a single Rh adatom on Rh(111) with 25% of the surface-layer atoms replaced by Cu was studied in r2SCAN+rVV10 (remark: not checked against measurements; the slab's magnetism may be an artefact; the added element's arrangement is assumed), where its ΔE_hop, easy direction equals 0.179 eV.

Within DFT-PBEsol, an isolated Cu adatom on Ru(0001) covered with 0.25 ML of N (remark: not checked against measurements; the added element's arrangement is assumed) is found to have a ΔE_hop, easy direction of 0.153 eV.

a single Mo adatom on Ir(111) under 1.5% of biaxial tension was studied in r2SCAN+rVV10 (remark: not checked against measurements), where its ΔE_hop, easy direction equals 0.604 eV.

Within RPBE, Ru/Mo(110) (single adatom, 1.5% biaxial tensile strain) (remark: not checked against measurements) is found to have a ΔE_hop, easy direction of 0.667 eV.

Within r2SCAN+rVV10, a single Mo adatom on two layers of pseudomorphic Co on Cu(100) (remark: not checked against measurements; functionals disagree on its spin; the added element's arrangement is assumed) is found to have a ΔE_hop, easy direction of 0.387 eV and an exchange-mechanism migration barrier of the adatom at the surface of 0.930 eV.

Within r2SCAN+rVV10, Cu/Co(0001) (single adatom, 3% biaxial tensile strain) (remark: not checked against measurements) is found to have a ΔE_hop, easy direction of 0.074 eV.

Within r2SCAN+rVV10, a single Cu adatom on a coherently strained Ta bilayer on a substrate of W(110) (remark: not checked against measurements; the added element's arrangement is assumed) is found to have a ΔE_hop, easy direction of 0.304 eV.